Simulation summary

Task: estimate the RPBE//rev-vdW-DF2 result for cyclo[C(CH$_2$CH$_3$)CH$_2$CH$_2$CHCH]* on Ru(10-11) (remark: the same calculation in rev-vdW-DF2 missed its lab check).
Answer: energy of formation from CH$_4$(g) and H$_2$(g) 6.91 eV

Task: estimate the DD-PBE0 result for interstitial F in amorphous InGaZnO4 (at a site where it rests at charge -1 as a fluoride ion, with F bonded to Ga at 1.91 Å, Zn at 2.09 Å, Fermi level at the conduction band minimum, against ½F2) (remark: a learned potential made the glass; not checked against measurements; one site in one model).
Answer: charged-state formation energy (q = -1) -3.72 eV

Task: estimate the r²SCAN+rVV10//rev-vdW-DF2 result for atomic H adsorbed on Mo(110) precovered with 7.1 Cl per nm² (1.12 nm² cell) (remark: the same calculation in rev-vdW-DF2 missed its lab check on clean surfaces).
Answer: energy of formation from H$_2$(g) -0.34 eV and change in E$_{ads}$ with respect to the pristine surface (positive = less strongly bound) 0.47 eV